r²SCAN predicts that hexagonal RbMn3Co2In6 [P6/mmm] has an atomic volume of 21.1 Å³/atom.

r2SCAN+rVV10 gives trigonal NiMnO2(OH)2 [P-3m1] (remark: the magnetic order is undecided) a largest atom-resolved magnetic moment of 2.98 μB, a spontaneous magnetization of 0.05 T, an absolute DOS spin polarization at EF of 56 % and an energy of the lowest non-ferromagnetic order relative to the ferromagnetic state of -26 meV per magnetic atom.

r2SCAN+rVV10 gives beta-LiRhO2 an atomic volume of 9.4 Å³/atom.

r²SCAN gives orthorhombic Mn3TeS2 [Cmcm] a maximum altermagnetic spin splitting of 0.94 eV, an average AM spin splitting of 0.222 eV and an energy of the lowest non-altermagnetic order relative to the lowest altermagnetic order of 25.8 meV per magnetic atom.

r²SCAN gives trigonal YbBe2P2 [P-3m1] (spin-restricted) a K0 of 89 GPa.

GGA-PBE gives Cr3GeC [Cmcm] an atomic volume of 11.4 Å³/atom.

r²SCAN gives CuS2 [Pnnm] a net magnetic moment μ of 0.00 μB per atom.

r²SCAN gives monoclinic K3CuMn2Te4 [Cm] a largest atom-resolved magnetic moment of 4.32 μB, a spontaneous magnetization of 0.00 T and an energy of the lowest non-ferromagnetic order relative to the ferromagnetic state of -63 meV per magnetic atom.

GGA-PBE gives antifluorite potassium oxide an enthalpy of formation of -1.01 eV/atom. As measured, it has a formation enthalpy of -86.4 kcal/mol (anti-fluorite, 298 K).

r2SCAN+rVV10 predicts that hexagonal Rb2HfS3 [P63/mcm] (remark: the crystal is unstable) has an energy required to release solid S of 2.52 eV/atom.

r2SCAN+rVV10 predicts that K3Au4Te8 [P4/m] has an enthalpy of formation of -0.41 eV/atom.

r2SCAN+U ΔSCF, scaled to measurement predicts that monoclinic CaLu2HfO6 [Pc] has a lowest Eu²⁺ 4f–5d absorption energy of 2.73 eV and an energy of the radiative 5d → 4f transition of divalent europium of 1.26 eV.

HSE gives triclinic CuV2O6 (copper metavanadate) [P-1] a calculated smallest direct gap of 3.73 eV.

r²SCAN predicts that tetragonal U2CuP3S [P4/nmm] (remark: the crystal is unstable) has a negative of the reaction energy with ice of 1.22 eV per molecule.

r2SCAN+U gives monoclinic CrRuF7 [P21] a largest atom-resolved magnetic moment of 2.21 μB, a spontaneous magnetization of 0.00 T and an energy of the lowest non-ferromagnetic order relative to the ferromagnetic state of -25 meV per magnetic atom.

GGA-PBE predicts that tetragonal La3Ti2N6 [I4/mmm] has an enthalpy of formation of -1.38 eV/atom.

r2SCAN+rVV10 gives perovskite ThTaN3 a net magnetic moment μ of 0.00 μB per atom.

diffusion Monte Carlo on cohesion (with LDA's fixed nodes, against r2SCAN) predicts that hexagonal Al4SiC4 [P63mc] has a ΔE_coh (DMC − DFT) of 0.01 eV/atom.

r²SCAN gives LiIrNbO6 [P42nm] a largest atom-resolved magnetic moment of 0.98 μB, a spontaneous magnetization of 0.00 T and an energy of the lowest non-ferromagnetic order relative to the ferromagnetic state of -106.9 meV per magnetic atom.

GGA-PBE gives orthorhombic LaTaO3(TeO3) [Cmc21] (spin-restricted) a calculated E_gap of 3.09 eV.

r²SCAN predicts that tetragonal Cs10Cu5O8 [I4/m] (remark: the magnetic order is undecided) has a largest atom-resolved magnetic moment of 0.60 μB, a spontaneous magnetization of 0.02 T and an energy of the lowest non-ferromagnetic order relative to the ferromagnetic state of 0.0 meV per magnetic atom.

r²SCAN predicts that tetragonal ScMgPt2 [P4/mmm] has an atomic volume of 16.6 Å³/atom.

r²SCAN predicts that tetragonal ordered Sn0.5Si0.5O2 [I41/amd] (spin-restricted) has a mass per unit volume of 5.52 g cm⁻³ and a cohesion energy of 5.51 eV/atom.

r²SCAN predicts that RhO2 [Pa-3] has a net magnetic moment μ of 0.26 μB per atom.